Computed values

Calculations on the epsilon-Ti₂N (110) surface [P4₂/mnm] (top layer Ti, then Ti₂N₂) with r²SCAN yield a surface formation energy of 2.63 J/m². Calculations on the (105) surface of SrSn4Te5 [Immm] (ending in SrSn4Te5 over SrSn4Te5) with r²SCAN+rVV10 yield a surface formation energy of 0.33 J/m².